Calculated properties

| crystal | symmetry | system | measured | functional | remark | result |
|---|---|---|---|---|---|---|
| GaO | Immm | at 2 GPa | - | DFT (PBEsol) | - | frequency of the lowest Γ-point optical mode (negative values denote imaginary frequencies) 155.2 cm^-1; orientation-averaged phonon thermal conductivity at 300 K 17.11 W/(m·K); orientation-averaged phonon thermal conductivity at 300 K for isotopically pure material 17.24 W/(m·K) |
| NbNi2Si2 | I4/mmm, tetragonal | at the lattice parameters of ZrNi2Si2 | - | hybrid DFT (HSE06) | - | frequency of the lowest Γ-point optical mode (negative values denote imaginary frequencies) 97.98 cm^-1 |
| InCdVBr6 | P312, trigonal | - | - | SevenNet-l3i5 (machine-learned potential) | - | frequency of the lowest Γ-point optical mode (negative values denote imaginary frequencies) 31.31 cm^-1 |
| Li5Cl4F | R-3m, rhombohedral | - | - | DFT (PBEsol) | - | frequency of the lowest Γ-point optical mode (negative values denote imaginary frequencies) -112.6 cm^-1; average electronic part of the relative permittivity 2.943; directionally averaged long-wavelength refractive index 1.716; refractive index difference n_e − n_o -0.019 |
| SnTe | Cmcm, orthorhombic | - | - | rVV10 | doubtful: it relaxed to a cell whose proportions differ from the given one's by over 8% | frequency of the lowest Γ-point optical mode (negative values denote imaginary frequencies) 12.61 cm^-1 |
| Ag2CdSiSe3Te | Cm, monoclinic | (100) in-plane biaxial strain of +3%, no out-of-plane cell relaxation | - | PET-OMAD-S (machine-learned potential) | - | frequency of the lowest Γ-point optical mode (negative values denote imaginary frequencies) 36.74 cm^-1 |
| NbO | Pm-3m, cubic | biaxial ε_∥ = +1%, (110) plane | - | hybrid DFT (HSE06) | - | frequency of the lowest Γ-point optical mode (negative values denote imaginary frequencies) 123.0 cm^-1 |
| BaSc2Y | P4/mmm, tetragonal | - | - | MACE-MPA-0 (machine-learned potential) | - | frequency of the lowest Γ-point optical mode (negative values denote imaginary frequencies) 50.39 cm^-1 |
| HgSiF6 | R-3, rhombohedral | at the lattice parameters of HgGeF6 | - | PBEsol+D3 | - | frequency of the lowest Γ-point optical mode (negative values denote imaginary frequencies) 108.2 cm^-1 |
| CdHgC4N4S4 | I-4 | - | refractive index 2.003 (at 530 nm, in the basal plane, 300 K) | DFT (r2SCAN) | - | frequency of the lowest Γ-point optical mode (negative values denote imaginary frequencies) 28.94 cm^-1; average electronic part of the relative permittivity 3.423; directionally averaged long-wavelength refractive index 1.850; refractive index difference n_e − n_o -0.208 |
| L12 MnNi3 | Pm-3m | +1% uniaxial strain along [110] | - | DFT (r2SCAN) | - | frequency of the lowest Γ-point optical mode (negative values denote imaginary frequencies) 210.7 cm^-1 |
| ordered Sn0.25Si0.25Ge0.5 | P3m1, trigonal | +4.5% strain along [1-100], no Poisson relaxation | - | DFT (PBEsol) | doubtful: differences from other cells or methods may come from unequal k-meshes, smearings or other settings | frequency of the lowest Γ-point optical mode (negative values denote imaginary frequencies) 32.87 cm^-1 |
| Ni2AuGa | Cmmm | - | - | DFT (r2SCAN) | - | frequency of the lowest Γ-point optical mode (negative values denote imaginary frequencies) 37.82 cm^-1 |
| BeZn3Se4 | Pm | +2.4% biaxial strain in the (010) plane | - | DFT (r2SCAN) | - | frequency of the lowest Γ-point optical mode (negative values denote imaginary frequencies) 59.92 cm^-1; average electronic part of the relative permittivity 6.144; directionally averaged long-wavelength refractive index 2.479 |
| KLaO2 | R-3m, rhombohedral | - | - | DFT (PBEsol) | - | frequency of the lowest Γ-point optical mode (negative values denote imaginary frequencies) 88.89 cm^-1; orientation-averaged phonon thermal conductivity at 300 K 4.846 W/(m·K); lattice thermal conductivity perpendicular to the c axis at 300 K 6.032 W/(m·K); c-axis lattice thermal conductivity at 300 K 2.475 W/(m·K); orientation-averaged phonon thermal conductivity at 300 K for isotopically pure material 4.863 W/(m·K) |
| LiAuTe | F-43m, cubic | - | - | optB88-vdW | - | frequency of the lowest Γ-point optical mode (negative values denote imaginary frequencies) 92.36 cm^-1 |
| InGa3Al4As8 | R3m, rhombohedral | - | - | DFT (r2SCAN) | - | frequency of the lowest Γ-point optical mode (negative values denote imaginary frequencies) 31.49 cm^-1 |
| ScGe2 | Cmcm | +3.6% uniaxial strain along [001], other dimensions held | - | DFT (PBEsol) | - | frequency of the lowest Γ-point optical mode (negative values denote imaginary frequencies) 79.89 cm^-1 |
| ordered Mg0.5Zn0.5S | Pmc21, orthorhombic | - | - | r2SCAN+D3(BJ)-ATM | - | frequency of the lowest Γ-point optical mode (negative values denote imaginary frequencies) 66.53 cm^-1; average electronic part of the relative permittivity 4.503; directionally averaged long-wavelength refractive index 2.122 |
| AlSb | P42/mnm, tetragonal | - | AlSb (F-43m): thermal conductivity 0.59 W/(cm K) (298 K), thermal conductivity 60 W/(m K) (298 K, undoped) | DFT (PBEsol) | - | frequency of the lowest Γ-point optical mode (negative values denote imaginary frequencies) 12.04 cm^-1; orientation-averaged phonon thermal conductivity at 300 K 12.17 W/(m·K); lattice thermal conductivity perpendicular to the c axis at 300 K 10.78 W/(m·K); c-axis lattice thermal conductivity at 300 K 14.97 W/(m·K) |
| W2SnS3Se3 | Cm, monoclinic | - | - | PET-OMAD-S+D3(BJ) (machine-learned potential) | - | frequency of the lowest Γ-point optical mode (negative values denote imaginary frequencies) 67.90 cm^-1 |
| VAl2F4 | I4/mmm, tetragonal | - | - | DFT (r2SCAN) | - | frequency of the lowest Γ-point optical mode (negative values denote imaginary frequencies) 78.72 cm^-1 |
| ordered MgS0.2Se0.8 | I4/mmm, tetragonal | - | - | DFT (PBEsol) | - | frequency of the lowest Γ-point optical mode (negative values denote imaginary frequencies) 64.09 cm^-1; average electronic part of the relative permittivity 6.397; directionally averaged long-wavelength refractive index 2.529; refractive index difference n_e − n_o -0.008 |
| A-type Y2O3 | P-3m1 | - | - | DFT (LDA) | - | frequency of the lowest Γ-point optical mode (negative values denote imaginary frequencies) 147.3 cm^-1 |
| ZrAuIn2 | P4/mmm, tetragonal | - | - | DFT (r2SCAN) | - | frequency of the lowest Γ-point optical mode (negative values denote imaginary frequencies) 58.29 cm^-1 |
| HfZrSi2As2 | P4mm | - | - | DFT (PBEsol) | - | frequency of the lowest Γ-point optical mode (negative values denote imaginary frequencies) 96.68 cm^-1; basal-plane ρ_e-ph at 300 K 12.68 μΩ cm; c-axis ρ_e-ph at 300 K 63.48 μΩ cm; e-ph coupling constant 0.396; mean free path l_e of conduction electrons at 300 K 9.683 nm |
| Ir3In | Pm-3m, cubic | at the lattice parameters of Pt3In | - | SG4 | - | frequency of the lowest Γ-point optical mode (negative values denote imaginary frequencies) 82.62 cm^-1 |
| Ag2Rh5 | I4/mmm, tetragonal | under uniaxial strain of +2% in the [001] direction | - | DFT (r2SCAN) | - | frequency of the lowest Γ-point optical mode (negative values denote imaginary frequencies) 60.86 cm^-1 |
| GeSi7C2 | R3m | -3% biaxial strain in the (0001) plane | - | DFT (r2SCAN) | - | frequency of the lowest Γ-point optical mode (negative values denote imaginary frequencies) 81.26 cm^-1 |
| Ba4O3 | P-43m, cubic | biaxial ε_∥ = +1.2%, (111) plane | - | DFT (r2SCAN) | - | frequency of the lowest Γ-point optical mode (negative values denote imaginary frequencies) 75.14 cm^-1 |
| SrAg | R-3m, rhombohedral | - | - | DFT (r2SCAN) | - | frequency of the lowest Γ-point optical mode (negative values denote imaginary frequencies) 58.98 cm^-1 |
| Au2Al3 | P-3m1, trigonal | - | - | EAM (force field) | - | frequency of the lowest Γ-point optical mode (negative values denote imaginary frequencies) 63.63 cm^-1 |